[vdW-DF3-opt2] InGaSSe [C2/m, no. 12], neutral interstitial O atom (O_i), 24-atom cell: calculated widest gap near the Fermi level = 1.088 eV, calculated gap between filled and empty levels = 1.088 eV
[r2SCAN] Sc3GaCN [P-3m1, no. 164]: density of states within about 0.4 eV of the Fermi level = 0.544 states/eV per atom
[PBEsol] In4Al2N5As [Cm, no. 8], neutral In-site vacancy (VIn) (site 1 of 4), 36-atom cell: density of states within about 0.4 eV of the Fermi level = 0.209 states/eV per atom
[rev-vdW-DF2] ScTaO4 [Pmn2_1, no. 31], P-on-O substitution (PO) (site 2 of 4), 1 in 16: calculated gap between filled and empty levels = 0.797 eV
[GAM] HfZr3P3O [Immm] (remark: doubtful: it includes the strain energy of another functional's geometry): energy of mixing from Zr4P3O and Hf4P3O in the Cmmm structure = -3.044 meV/atom
[HSE06] (11-20)-oriented Hf2CN4 surface [P-3m1, no. 164], 8.8 Å film: calculated smallest direct gap = 3.112 eV
[PET-OMAD-S (machine-learned potential)] Na6LaLuAs4 [C2/m, no. 12]: bulk modulus = 39 GPa
[PBEsol] NiO [R-3m, no. 166], Si-on-Ni substitution (SiNi), 1 in 14: lattice constant a = 2.921 Å, lattice constant c = 7.162 Å, mean distance from the doped site to its 6 nearest neighbours = 1.806 Å, change in volume per atom = 0.945 %